Calculations on Nd6ErTe8 (space group Fm-3m) with r²SCAN+rVV10 yield a mean atomic volume of 33.4 Å³ per atom.
With Meep, on r²SCAN+rVV10, we obtain for Ba$_3$Al$_2$Ge$_3$ (barium aluminum germanide) (space group Cmcm) an extinction ratio of the wire-grid polariser at a wavelength of 193 nm of 8.8 dB and a wire-grid polarizer transmittance at 193 nm of 25 %.